CaZnGe (P4/nmm) | DFT (r2SCAN) | density of states within about 0.2 eV of the Fermi energy 0.171 states/eV per atom | directionally averaged resistivity–mean free path product 61.08 10⁻¹⁶ Ω m² | bulk resistivity × MFP, basal plane 44.53 10⁻¹⁶ Ω m²
MoFe2Si (I4/mmm) | DFT (r2SCAN) | net magnetization 0.48 μB/atom